Calculated properties

r²SCAN+SOC gives free holes in La2HfO5 (space group Pnma, #62) a highest power factor over relaxation time (300 K) of 12 ×10¹⁰ W/(m K² s), a highest power factor over relaxation time (600 K) of 13 ×10¹⁰ W/(m K² s) and a highest power factor over relaxation time (900 K) of 12 ×10¹⁰ W/(m K² s). As measured, CuSbS2 (Pnma) has a band gap of 1.5 eV. G₀W₀@r²SCAN, plus r²SCAN's shift by spin-orbit coupling gives chalcostibite copper antimony disulfide (after r2SCAN+rVV10 structural relaxation) a theoretical band gap of 1.58 eV. r²SCAN with HSE06 band edges predicts that a F atom occupying an O lattice site in Sr2DyNbO6 (space group P2_1/c, #14) (4e Wyckoff site, (x, y, z) = (0.18, 0.02, 0.27)) (remark: further charges may be stable; 4f levels left out) has a transition level below conduction band (+1/0) of 0.50 eV. DD-RSH-CAM gives the P vacancy in boron subphosphide (space group R-3m, #166) a transition level above valence band (-2/-3) of 3.36 eV and a transition level below conduction band (-2/-3) of 0.00 eV. In the lab, TlGaTe2 (I4/mcm) shows a band gap of 1.2 eV (indirect). rev-vdW-DF2 gives thallium gallium telluride (space group I4/mcm, #140) a theoretical band gap of 0.31 eV. DFT-r2SCAN gives VRh2Ir (space group Amm2) a field gradient Vzz (Ir) of 7.59 ×10²¹ V/m², a field gradient's asymmetry (Ir) of 0.30, a quadrupole coupling size (Ir) of 150 MHz and a highest NQR line (Ir) of 76.0 MHz. r²SCAN+rVV10 with HSE06 band edges gives Gd on Sn's site in PbSnTe2 (space group R3m) (in the growth that favours it most) (remark: further charges may be stable) a formation energy with Fermi level in mid gap of 0.24 eV. r²SCAN+rVV10 predicts that Sr2Au2BiP (space group P-6m2) has a field gradient Vzz (Sr) of 0.45 ×10²¹ V/m², a field gradient's asymmetry (Sr) of 0.00, a quadrupole coupling size (Sr) of 3.30 MHz, a highest NQR line (Sr) of 0.550 MHz, a field gradient Vzz (Bi) of -36.6 ×10²¹ V/m² and a field gradient's asymmetry (Bi) of 0.00. DFT-r2SCAN predicts that the (110) surface of YIrO5 (space group C2/c) (ending in half a plane of O over O, O and Y) has a work function of 6.26 eV. DFT-r2SCAN gives scheelite-type YVO4 (space group I41/a) an electron polaron mass of 15 m_e. r²SCAN+rVV10 predicts that Ba2Au2Bi3 (space group C2/m, #12) has a quadrupole coupling size (Au) of 74.6 MHz and a highest NQR line (Au) of 37.4 MHz. DFT-r2SCAN gives Mg4Rh2GeSi (space group P-6m2, #187) a daylight through a 10 nm film of 28 %.